Calculated properties

HSE06 on r2SCAN+rVV10 geometries gives 2H-MoS2 (P63/mmc) with Nb on 3.12% of the Mo sites (5.8×10²⁰ cm⁻³) (bulk layered crystal, periodic array of neutral dopants, at the undoped r2SCAN+rVV10 lattice, no spin-orbit coupling) (remark: not checked against measurements) an energy of the conduction valley at K relative to the valley between Γ and K (undoped host) of -0.001 eV and a change on doping in the energy of the conduction valley at K relative to the valley between Γ and K of 0.013 eV.